DFT results

[vdW-DF-C09] In2GaP2Sb (#44), (010) surface plane, 6.3 Å thick layer: electron affinity = 4.27 eV
[PBEsol+D3(BJ)] rock-salt NaCl (Fm-3m), (001) surface, 8.4 Å film: electron affinity = 1.56 eV [measured: NaCl (Fm-3m): electron affinity = 0.5 eV]